Computed values

compound & space group & case & theory & remark & result \\
\hline
monoclinic La$_{2}$O$_{2}$(O$_{2}$) & C2/m, no. 12 & (001) surface, O termination above La, from the bulk band edges & HSE06 & - & electron affinity 0.84 eV \\
tetragonal Ca$_{4}$GeP$_{4}$ & P4$_{2}$/nmc, no. 137 & antisite Ge on the P sublattice (Ge$_\text{P}$), in the growth that favours it most & r²SCAN with HSE06 band edges & further charges may be stable & defect formation energy E^f for a mid-gap Fermi level 1.00 eV \\